Computed values

r2SCAN+D3(BJ) gives neutral V_La in rock salt lanthanum antimonide (32-atom cell) a density of states within about 0.4 eV of the Fermi level of 0.341 states/eV per atom.
GGA-PBEsol predicts that the (010) surface of TiMoSi2 (space group P21/m) (4.0 Å film) has a surface energy of 2.12 J/m2.
GGA-PBE gives Ti substituting for Tl (next to 1 As and 3 P) in TlAlPAs (space group R3m) (1 in 8) a substitution energy of -1.15 eV.
DFT-LDA predicts that cobalt(II) iodide (space group P-3m1) (remark: doubtful: it includes the strain energy of another functional's geometry) has a formation energy of -0.35 eV/atom. In experiments on CoI2 (P-3m1), the formation enthalpy is -88.7 kJ/mol (298 K).